First-principles data

Within r2SCAN+rVV10, tetragonal InGaSb2(100) [zincblende (110)] grown on tetragonal silver indium sulfide (101) is found to have a work of separation per unit area of 0.752 J/m2, a shortest distance across the interface of 2.55 angstrom and an interface dipole barrier of -0.850 eV.
a cubic lanthanum aluminate (110)/tetragonal copper gallium diselenide (110) heterostructure was studied in r2SCAN+rVV10 with HSE06 band edges, where its VBO (LaAlO3 − CuGaSe2) equals -3.26 eV and its CBO (LaAlO3 − CuGaSe2) equals 0.249 eV.